Simulation summary

tetragonal SnK2Cl6 [P4/mnc] (uniaxial ε_[001] = +3%, ε⊥ = 0) was studied in r²SCAN, where its average electron effective mass equals 0.69 m_0. Within r²SCAN, MgCdS2 [R3m] (+2% biaxial strain in the (0001) plane) is found to have an average electron effective mass of 0.21 m_0. Within GGA-PBE, KBiTi2O6 [C2/m] (remark: doubtful) is found to have an average electron effective mass of 1.20 m_0. Within GGA-PBE, a 2D sheet of BiSb3S6 (+2% in-plane uniaxial strain perpendicular to the shortest lattice vector, other dimensions fixed) is found to have an average electron effective mass of 0.52 m_0. ZrNI [R-3m] (-1.5% biaxial strain in the (0001) plane) was studied in r²SCAN+rVV10, where its average electron effective mass equals 0.82 m_0. PbHfO3 [I4/m] was studied in GGA-PBE, where its average electron effective mass equals 0.38 m_0. Within GGA-PBE, orthorhombic Zr2CaBaO6 [Pmm2] is found to have an average electron effective mass of 0.71 m_0. MgPbZn3S5 [R3m] was studied in PW91, where its average electron effective mass equals 1.02 m_0. Within LAK, tetragonal Hf2GeSiO8 [I-4] is found to have an average electron effective mass of 1.48 m_0. Within GGA-PBEsol, In4P3As [Amm2] is found to have an average electron effective mass of 0.04 m_0. Sc2InAlN4 [Cm] was studied in RPBE, where its average electron effective mass equals 0.53 m_0. cubic ZnMgAl4O8 [F-43m] ((111)-plane biaxial strain: -1%) was studied in GGA-PBE, where its average electron effective mass equals 0.36 m_0.